First-principles data

K₂PdF₄ (P4/mmm, #123) was studied in HSE06's gap, shifted by Allen-Heine-Cardona theory (PBEsol) and a learned potential's expansion (of a structure that only it relaxed), where its computed band gap at 300 K equals 2.51 eV.